Calculated properties

At the HSE06 level, the fluorine-on-oxygen substitutional defect in InGaZnO₄ (amorphous) (where the host O had bonds of 1.86 Å to Ga, 1.97 Å to Zn and 2.21 Å to In) (remark: a learned potential made the glass; not checked against measurements; one site in one model) shows an incorporation energy of ½F₂ into the O vacancy (initial charge 0, final charge +1, Fermi energy at the CBM, negative if exothermic) of -4.53 eV and an incorporation energy of ½F₂ into the O vacancy (initial charge +2, final charge +1, Fermi energy at the CBM, negative if exothermic) of -4.70 eV.

According to HSE06 (relaxed in HSE06), F on O's site in amorphous In-Ga-Zn oxide (In:Ga:Zn = 1:3:6) (at an O site originally bonded to Zn at 1.93 Å, Zn at 1.98 Å, Zn at 2.00 Å, Zn at 2.11 Å) (remark: a learned potential made the glass; not checked against measurements; one site in one model) has an incorporation energy of ½F₂ into the O vacancy (initial charge 0, final charge +1, Fermi energy at the CBM, negative if exothermic) of -4.18 eV and an incorporation energy of ½F₂ into the O vacancy (initial charge +2, final charge +1, Fermi energy at the CBM, negative if exothermic) of -5.38 eV.

According to HISS, Cl_O in amorphous In-Ga-Zn-O (In:Ga:Zn = 1:1:2) (O site with initial bond lengths O–Zn = 1.93, 2.01, 2.11 Å and O–In = 2.08 Å) (remark: a learned potential made the glass; not checked against measurements; one site in one model) has an incorporation energy of ½Cl₂ into the O vacancy (initial charge 0, final charge +1, Fermi energy at the CBM, negative if exothermic) of -1.26 eV and an incorporation energy of ½Cl₂ into the O vacancy (initial charge +2, final charge +1, Fermi energy at the CBM, negative if exothermic) of -2.94 eV.

According to HSE06, N-doped amorphous Ga-Zn-O (one N_O, Ga:Zn = 1:1) (3-fold O site, pre-defect distances 1.84/1.86 Å to Ga and 1.94 Å to Zn) (remark: a learned potential made the glass; not checked against measurements, and a related check on crystals missed; one site in one model) has an incorporation energy of ½N₂ into the O vacancy (initial charge 0, final charge -1, Fermi energy at the CBM, negative if exothermic) of 0.32 eV and an incorporation energy of ½N₂ into the O vacancy (initial charge +2, final charge -1, Fermi energy at the CBM, negative if exothermic) of -0.84 eV.

According to r2SCAN, Cl on O's site in amorphous In-Ga-Zn oxide (In:Ga:Zn = 3:2:1) (at an O site originally bonded to Ga at 1.84 Å, In at 2.08 Å, In at 2.11 Å) (remark: a learned potential made the glass; not checked against measurements; one site in one model) has an incorporation energy of ½Cl₂ into the O vacancy (initial charge 0, final charge +1, Fermi energy at the CBM, negative if exothermic) of -1.99 eV and an incorporation energy of ½Cl₂ into the O vacancy (initial charge +2, final charge +1, Fermi energy at the CBM, negative if exothermic) of -1.06 eV.

According to r2SCAN, F on O's site in amorphous In-Zn oxide (In:Zn = 2:1) (at an O site originally bonded to In at 2.09 Å, In at 2.22 Å, In at 2.25 Å, Zn at 2.47 Å) (remark: a learned potential made the glass; not checked against measurements; one site in one model; includes a lasting rearrangement of the glass) has an incorporation energy of ½F₂ into the O vacancy (initial charge 0, final charge +1, Fermi energy at the CBM, negative if exothermic) of -4.91 eV and an incorporation energy of ½F₂ into the O vacancy (initial charge +2, final charge +1, Fermi energy at the CBM, negative if exothermic) of -3.08 eV.

At the DD-PBE0 level, the fluorine-on-oxygen substitutional defect in In₂O₃ (amorphous) (on a fourfold-coordinated O site with In neighbors at 2.05, 2.11, 2.20 and 2.23 Å in the defect-free host) (remark: a learned potential made the glass; not checked against measurements; one site in one model) shows an incorporation energy of ½F₂ into the O vacancy (initial charge 0, final charge +1, Fermi energy at the CBM, negative if exothermic) of -4.52 eV and an incorporation energy of ½F₂ into the O vacancy (initial charge +2, final charge +1, Fermi energy at the CBM, negative if exothermic) of -4.82 eV.

At the HSE06 (relaxed in HSE06) level, F_O in amorphous In-Ga-Zn-O (In:Ga:Zn = 1:2:1) (where the host O had bonds of 1.84 Å to Ga, 1.92 Å to Zn and 2.10 Å to In) (remark: a learned potential made the glass; not checked against measurements; one site in one model) shows an incorporation energy of ½F₂ into the O vacancy (initial charge 0, final charge +1, Fermi energy at the CBM, negative if exothermic) of -4.37 eV and an incorporation energy of ½F₂ into the O vacancy (initial charge +2, final charge +1, Fermi energy at the CBM, negative if exothermic) of -4.52 eV.